Computed values

Formula & Case & Theory & Remark & Result \\
\hline
InH(NH2)2⁻(g) → In(NH2)2(g) + H⁻(g) & - & ωB97M-V//ωB97X-D3(BJ) & not checked against measurements & E_diss at 0 K 2.60 eV \\
initially bare Si0.5Ge0.5(100), with buckled dimers (p(2×2)), after adsorbing 16.3 F per nm² & in-plane supercell area: 1.23 nm2 & r2SCAN+rVV10 & a rebuilt layer, which a real surface needn't reach; from a provisional projection; one random arrangement of the alloy & ⟨ICOHP⟩ of F–Si bonds, added F bound to 1 Si -8.68 eV; mean F-Si bond order (ICOBI) for added F bonded to 1 Si 0.69 \\